| crystal | space group | case | method | remark | result |
|---|---|---|---|---|---|
| monoclinic hafnium oxide | P2₁/c, monoclinic | Rh at an interstitial site, charge 0, spin 1/2, about C1 symmetry, nucleus: O with 3 Hf at 2.09 to 2.15 Å and 1 Rh at 2.17 Å, 2.17 Å from the atom with the most spin | r²SCAN on HSE06 geometries | this charge is never the stable one | oxygen-17 quadrupole coupling constant (QCC) -2.50 MHz; net spin within the atom's Voronoi cell 0.057 electrons |
| α-alumina | - | C–F defect pair (C_{Al}–F_{O}), charge +3, spin 1/2, about C1 symmetry, nucleus: O with 4 Al at 1.87 to 2.06 Å, 2.43 Å from the atom with the most spin | r²SCAN on HSE06 geometries | the sign means little, as η is near 1 | oxygen-17 quadrupole coupling constant (QCC) 1.26 MHz |
| monoclinic zirconia | P2₁/c, monoclinic | N–Ti defect pair (N_{O}–Ti_{Zr}), charge +2, spin 1/2, on the O site with 3 Zr at a mean 2.09 Å, about C1 symmetry, nucleus: O with 1 N at 1.36 Å, 2 Zr at 2.26 to 2.28 Å and 1 Ti at 2.28 Å, 1.36 Å from the atom with the most spin | r²SCAN on HSE06 geometries | - | oxygen-17 quadrupole coupling constant (QCC) -11.1 MHz; net spin within the atom's Voronoi cell 0.121 electrons |